DFT results

With HSEsol, we obtain for the (010) surface of Ba2HfOS3 in Immm (12.4 Å film) an ionization potential of 4.79 eV.